Computed values

Crystal & Space group & Functional & Absorption of a small sphere in water (400 to 700 nm) [μm²/μm³] & Absorption of a small sphere in water (700 to 1350 nm) [μm²/μm³] \\
\hline
orthorhombic AlPt$_2$Y$_2$ & Immm & r²SCAN & 27 & 5.4 \\
cubic CoNiScZn & F$\bar{4}$3m & r²SCAN & 19 & 4.9 \\